Calculated properties

| Compound | Symmetry | Case | Functional | Result |
|---|---|---|---|---|
| Cs2CuAuCl2Br4 | I4/mmm | (100) surface, 14.9 Å film | DFT-HSE06 | mean distance to the closest neighbouring atom 2.617 angstrom; z_max − z_min of the slab's atomic positions 15.21 angstrom; minimum interatomic distance 2.125 angstrom |
| Cd2CuP2O8(001) slab | P-1, #2 | 6.5 Å thin film | TM | theoretical electronic band gap 1.27 eV |